Simulation summary

1. Mn3Co2Ge3 in P63/mcm: r2SCAN shear modulus μ 56 GPa, elastic modulus 148 GPa